Calculated properties

| Compound | Symmetry | Functional | O 2p orbital occupancy per atom | O 2p-band center vs. VBM (occupied states) [eV] |
|---|---|---|---|---|
| BaPd(SeO3)2 | C2/c | DFT (r2SCAN) | 4.9 | -3.63 |